compound	symmetry	system	theory	remark	result
α-cristobalite SiO2(101) with 4.9 single silanols per nm²	-	band of the O-H stretch of OH bonded to Si (one mode per cell) at the reacting site after the step O-SiMe3* + SiCl4 → O-SiCl3* + SiMe3Cl (earlier: SiMe3(NMe2) binds at O-H and loses NMe2 as HNMe2), 1.6 nm² cell	r²SCAN+rVV10	such values missed their lab check in r2SCAN+rVV10; the product may have lower forms	harmonic wavenumber 3838 cm-1; anharmonic wavenumber (Morse estimate) 3652 cm-1; harmonic wavenumber with D in place of H 2795 cm-1
β-Si3N4(0001) with NH2 and NH coverages of 6.0 and 6.0 nm⁻²	-	band of the free N-H stretch of hydrogen-bonded NH2 bonded to Hf and Si (one mode per cell) at the reacting site before the step N-HfCl2(NH2)* + NH3 → N-HfCl(NH2)2* + HCl (earlier: HfCl4 binds at N-H and loses Cl as HCl, then NH3 replaces the grafted group's Cl with NH2, releasing HCl), A_cell = 1.5 nm²	r²SCAN+rVV10	such values missed their lab check in r2SCAN+rVV10	harmonic wavenumber 3447 cm-1; harmonic wavenumber with D in place of H 2523 cm-1
diamond (C)	-	complex of a substitutional silicon dopant and a carbon self-interstitial, charge +1, C1 but nearly Cs symmetry, local vibrational mode: the 2nd highest of 3	DFT (r2SCAN)	-	harmonic wavenumber 1634 cm-1; harmonic wavenumber (¹³C in place of ¹²C at the defect's C) 1605 cm-1
InP	-	interstitial oxygen, charge 0, C1 but nearly Cs symmetry, local vibrational mode: the 2nd highest of 5 found about its light atoms	PBEsol at r²SCAN's lattice	the defect has a further local mode, which wasn't calculated	harmonic wavenumber (64-site cell, one k-point) 392 cm-1
GaN	-	complex of an aluminum-on-gallium substitution and a nitrogen self-interstitial, charge +3, C3v symmetry, local vibrational mode: the highest of 6, mainly a stretch of N-N	RPBE at r²SCAN's lattice	-	harmonic wavenumber (72-site cell, one k-point) 2056 cm-1
polar orthorhombic HfO2	Pca21	complex of a nitrogen-on-oxygen substitution and an yttrium-on-hafnium substitution, charge +2, at a 3-fold site of O, C1 symmetry, local vibrational mode: the only one	PBEsol at r²SCAN's lattice	its lab check passed, but had no case like this	harmonic wavenumber 936 cm-1
otherwise H-terminated Si(110)	-	band of the Si-H stretch of SiH bonded to three Si (one mode per cell) beside the reacting site before the step SiH2Cl2(g) → SiHCl2* + H* (at two bonded surface atoms (bare Ge and bare Ge)), A_cell = 1.3 nm²	DFT (PBEsol)	-	harmonic wavenumber 2075 cm-1
bare (110)-oriented Mo	-	band of the bend of CH bonded to two C and two Mo (mixed with the bend of CH bonded to two C and Mo; C-C stretch of CH bonded to two C and Mo; the 4th highest in wavenumber of 7 such; 2 modes per cell) at the reacting site before the step C5H5* → C5H4* + H* (earlier: Cp is adsorbed alone), A_cell = 1.1 nm²	rev-vdW-DF2	such values missed their lab check in r2SCAN+rVV10	harmonic wavenumber (intensity-weighted mean) 1006 cm-1